cubic HfO$_2$ (111) slab model (space group P$\bar{4}$3m, 2 cation layers, no substrate), pristine surface
functional: r²SCAN+rVV10
remark: not checked against measurements; the film left that phase as it relaxed, and what it became depends on the search
excess stress per surface in the direction of the 7.16 Å cell edge (positive values tensile): 6.08 N/m
excess in-plane normal force per unit width per face perpendicular to the 7.16 Å cell edge (positive in tension): 6.08 N/m
abs. excess shear stress (per face, along the 7.16 Å cell axis): 0.01 N/m